1. VSbO4 [I41md]: r²SCAN+rVV10 magnetic moment per atom 0.3 μ_B/atom
2. cubic BMg₂Ni₆ [Fm-3m]: GGA-PBE magnetic moment per atom 0.0 μ_B/atom
3. PH3 [R3m]: r²SCAN+D4 magnetic moment per atom 0.0 μ_B/atom
4. ErOF [R-3m]: r²SCAN (remark: 4f moments left out) magnetic moment per atom 0.0 μ_B/atom
5. LiCoGeF8 [P-1]: r²SCAN+U magnetic moment per atom 0.0 μ_B/atom
6. triclinic AuGd₃O₆ [P-1]: r²SCAN magnetic moment per atom 0.0 μ_B/atom
7. orthorhombic NaO₃Ru [Pnna]: r²SCAN magnetic moment per atom 0.6 μ_B/atom
8. Mn3Cr2S6 [C2/m]: r²SCAN+rVV10 magnetic moment per atom 0.0 μ_B/atom
9. Co2B2O5 [P-1]: GGA-PBE magnetic moment per atom 0.0 μ_B/atom
10. orthorhombic C₃CoSc₂ [Amm2]: r²SCAN magnetic moment per atom 0.0 μ_B/atom
11. orthorhombic CdGa₃LiSb₄ [I222]: r²SCAN+rVV10 magnetic moment per atom 0.0 μ_B/atom
12. tetragonal BaMg₂Si₂ [I4/mmm]: GGA-PBE magnetic moment per atom 0.0 μ_B/atom
13. NaIn2PS2 [I-4m2]: r²SCAN magnetic moment per atom 0.0 μ_B/atom
14. RbBaNbSe4 [P21/m]: GGA-PBE magnetic moment per atom 0.0 μ_B/atom
15. triclinic CrCuF₈ [P-1]: r²SCAN+U (remark: the magnetic order is undecided) magnetic moment per atom 0.0 μ_B/atom
16. trigonal Br₆KVW [P3]: r²SCAN+U magnetic moment per atom 0.0 μ_B/atom
17. MnPt [P4/mmm]: GGA-PBE magnetic moment per atom 0.0 μ_B/atom
18. Li2FeF4 [Pbam]: r²SCAN+U (remark: the magnetic order is undecided) magnetic moment per atom 0.6 μ_B/atom
19. tetragonal CaCo₂Sb₂ [P4/nmm]: GGA-PBE magnetic moment per atom 0.0 μ_B/atom
20. Na3GeO3 [R-3]: r²SCAN magnetic moment per atom 0.0 μ_B/atom
21. Mg3Au [P42/mnm]: r²SCAN magnetic moment per atom 0.0 μ_B/atom
22. orthorhombic AsNTa₂Ti [Cmcm]: GGA-PBE magnetic moment per atom 0.0 μ_B/atom
23. orthorhombic GdO₂SbTh [Cmce]: r²SCAN magnetic moment per atom 0.0 μ_B/atom
24. rhombohedral Fe₃O₆Zn [R3]: r²SCAN+U (remark: the magnetic order is undecided) magnetic moment per atom 0.1 μ_B/atom
25. orthorhombic germanium disulfide [Pmc2₁]: GGA-PBE magnetic moment per atom 0.0 μ_B/atom
26. cubic Ba₂NiO₆Sn [Fm-3m]: r²SCAN magnetic moment per atom 0.4 μ_B/atom
27. monoclinic Mo₂S₂Sb [P2₁/m]: GGA-PBE magnetic moment per atom 0.0 μ_B/atom
28. La2Sc2Pd9Al6 [R-3m]: GGA-PBE magnetic moment per atom 0.0 μ_B/atom
29. triclinic LiLu₂NbO₆ [P-1]: HSE magnetic moment per atom 0.0 μ_B/atom
30. monoclinic BiLuSe₃ [P2₁/m]: r²SCAN+rVV10 magnetic moment per atom 0.0 μ_B/atom
31. orthorhombic Br₄ILiNa₄ [Cmc2₁]: GGA-PBE magnetic moment per atom 0.0 μ_B/atom
32. tetragonal LaO₇RbRu₂ [P4/mmm]: r²SCAN magnetic moment per atom 0.0 μ_B/atom